Calculated properties

We ran SCAN on a neutral W-on-Se antisite (site 2 of 2) in NbW3S4Se4 in P-6m2 (36-atom cell) and found that its average DOS within approximately ±0.4 eV of the Fermi level is 0.275 states/eV per atom.
When the neutral point defect Pd_Cu in tetragonal PdCuAsO in P4/nmm (32-atom cell) is calculated with r2SCAN-L, the average DOS within approximately ±0.4 eV of the Fermi level is 0.575 states/eV per atom.